Computed values

compound  symmetry  system  functional  remark  (2+/+) CTL above the VBM [eV]  pressure coefficient of the (+2/+1) transition level relative to the valence band maximum [meV/GPa]  pressure dependence of the (+2/+1) level depth below EC, d(EC − ET)/dP [meV/GPa]
4H-SiC  P63mc  S on C's site next to a vacancy of C, in its lowest form at each charge  DD-r2SCAN  not checked against measurements  1.65  -2  5